## dried amorphous SiO2, with strained, exposed Si and 1.4 free OH per nm², reaction MoCl5 → MoCl4* + Cl* at a full inhibitor layer of aniline (bound by aniline → C6H6N* + H*; 1.4 per nm²), 1.45 nm² cell, gas at 10 Pa
transition-state theory on HSE06-D3(BJ)//r2SCAN+rVV10 results
remark: not checked against measurements; its electronic state is in doubt; one patch of a glass that a learned potential made; the product can fall back, so it assumes a further step that takes 1 s; the slab has a lower form; with estimated vibrations
log10 of the net turnover frequency in s⁻¹ at 250 °C, neglecting competing reactions: -5.9
log10 of the net turnover frequency in s⁻¹ at 400 °C, neglecting competing reactions: -6.6
log10 of the net turnover frequency in s⁻¹ at 550 °C, neglecting competing reactions: -7.8